Computed values

formula & symmetry & system & functional & remark & result \\
\hline
purple gold & Fm$\bar{3}$m, No. 225 & Ca-for-Au substitution & r²SCAN & not checked against measurements & solution energy (against bulk Ca and bulk Au) 3.61 eV \\
interstitial Ir in amorphous Na$_2$Si$_2$O$_5$ & - & charge 0, mean over cells' lowest sites & HSE06 on r²SCAN geometries & not checked against measurements; a learned potential made the glass & solution energy (against a free Ir atom) -2.63 eV \\